Calculated properties

Formula & Symmetry & System & measured & Theory & Remark & Result \\
\hline
MgSc$_{2}$GeO$_{6}$ & R$\bar{3}$ & - & - & HSE06 & - & calculated lowest direct bandgap 6.679 eV \\
yttrium gold oxide YAuO$_{2}$ & R$\bar{3}$m & - & - & r2SCAN & - & average electronic part of the relative permittivity 5.121; mean long-wavelength refractive index 2.263; refractive index difference n$_{e}$ − n$_{o}$ -0.108 \\
Mo$_{2}$SSe$_{2}$Te & P3m1 & same cell size and shape as Hf$_{2}$SSe$_{2}$Te & - & r2SCAN+rVV10 & - & magnetization M 0.67 μB/atom \\
hexagonal Mn$_{3}$Ge & P6$_{3}$/mmc & +1.6% isotropic strain within the (0001) plane & unstrained Mn3Ge (D0_22, I4/mmm): saturation moment per atom 0.23 μB (298 K, composition Mn3.4Ge) & PBEsol & - & magnetization M 1.12 μB/atom \\
LiZrIrPb intermetallic & F$\bar{4}$3m & - & - & HSE06 & - & lowest optical-branch frequency at the BZ center (negative for an imaginary mode) 136.9 1/cm \\
MgTiCu$_{4}$ intermetallic & F$\bar{4}$3m & - & - & PET-MAD-S 1.6 (machine-learned potential) & without LO-TO splitting & highest-frequency Γ mode without LO–TO splitting 346 1/cm \\
potassium lithium copper selenide KLiCu$_{2}$Se$_{2}$ & C2/m & - & - & HSE06 & - & volumetric mass density 4.603 g/cm3; average distance from each atom to its closest neighbor 2.641 Å; average distance d$_{avg}$ from Li to the 12 nearest atoms 2.799 Å \\
Bi$_{3}$S$_{3}$O$_{2}$ & I4/mmm & - & - & LDA & - & calculated lowest direct bandgap 0.297 eV \\